Computed values

Calculations on a surface Hf atom (bonded to 6 O, and to Se of the adsorbate; 1.3 Å below the adsorbate-free surface's top heavy atom; one of 2 alike) beside reacted H2Se (split into HSe (on Hf) and H (on O)) on pristine (-111) facet of m-HfO2 (coverage 0.76 per nm²) with PBEsol ΔSCF on r2SCAN+rVV10 geometries (remark: its lab check passed, but had no case like this; its calibration, in a metal, may not carry over; other products may be lower; less sure for a transition metal in a compound) yield a Hf 4f7/2 core-level binding energy (CLBE, from the surface's pre-adsorption vacuum level, aligned to one measured peak) of 21.25 eV.